Computed values

(2×1)-reconstructed Si0.5Ge0.5(100) surface with each dimer atom terminated by one chlorine atom, etch step (*Ge)(*Si)(*SiCl)GeCl + H(g) → (*Si)(*SiCl)GeHCl + *Ge• (H• breaking the Ge-Ge back bond), at a site with one Ge that starts bonded to Cl at 2.16, Si at 2.40, Si at 2.47 and Ge at 2.44 Å, whose 2.44 Å bond breaks, 1.22 nm² cell by r2SCAN+rVV10 (remark: one random arrangement of the alloy) → length of the new Ge-H bond in the product 1.54 Å